| Compound | Symmetry | System | Method | Remark | Radial force constant k$_r$ between C and each of its 4 nearest Ga neighbours [eV/Å²] |
|---|---|---|---|---|---|
| zinc blende GaSb | F$\bar{4}$3m, No. 216 | C$_\text{Sb}$, charge -1 | GGA-PBEsol | the host's gap nearly or wholly closes in this functional | 5.8 |